Computed values

Compound, System, Theory, Remark, "Penetration barrier through the adlayer, relative to the gas-phase molecule [eV]"
H2 on the (0001) surface of ruthenium precovered with 9.8 NH species per nm², supercell area of 1.02 nm², r2SCAN+rVV10//rev-vdW-DF2, "a rough estimate, and no saddle", 0.23
Al(CH3)3 on the (110) surface of molybdenum precovered with 4.5 N(CH3)2 species per nm², supercell area of 1.12 nm², rev-vdW-DF2, "a rough estimate, and no saddle", 0.73
Al(CH3)2Cl adsorbed on Al-terminated RuAl(100) precovered with 11.2 CO per nm², 1.07 nm² cell, optB88-vdW//rev-vdW-DF2, "a rough estimate, and no saddle", 3.12
"WO2Cl2 on tetragonal WSi2(112), Si-terminated, precovered with CH3 (4.8 nm⁻²)", supercell area of 1.24 nm², rev-vdW-DF2, "a rough estimate, and no saddle", 0.41